Simulation summary

* an O vacancy near the interface of amorphous La2O3 on amorphous SiO2, 0.5 Å into the amorphous La2O3 from interface 1, at a site bonded to 2 La + 1 Si: r2SCAN (remark: one site in one model; a nearby site is lower; a lower state of another sort isn't counted; not converged with the cell's size; a lower structure may be missing; the same calculation in HSE06 missed its lab check) effective correlation energy U (charge +1) 1.20 eV
* interstitial O near the interface of SiO2 on Si0.5Ge0.5(001) strained to Si, 1.7 Å into the Si0.5Ge0.5 from interface 1, bonded to 2 Si at charge 0, bonded to 3 Si at charge -2: HSE06 (remark: one site in one model; its depth differs with its charge; this method missed its lab check) effective correlation energy U (charge -1) -3.84 eV
* interstitial O atom in the vicinity of the a-HfO2/a-InGaZnO4 interface, 0.8 Å into the amorphous InGaZnO4 from interface 2, bonded to 1 Hf + 1 In + 1 O at charge +1, bonded to 1 Ga + 2 Hf at charge -2: HISS (remark: one site in one model; includes a wider rearrangement of the stack; the defect moves or rebonds away from this site; its depth differs with its charge; the same calculation in HSE06 missed its lab check) effective correlation energy U (charge 0) 2.13 eV
* N_O near the interface of the SiO2-capped polar faces of Al0.25Ga0.75N, 2.1 Å into a-SiO2, interface 2 = N-face (000-1) Al0.25Ga0.75N in contact with SiO2, site bonded to 1 Ga + 1 Si: TASK (remark: one site in one model; the same calculation in HSE06 missed its lab check) effective correlation energy U (charge +1) 0.53 eV, effective correlation energy U (charge 0) 0.95 eV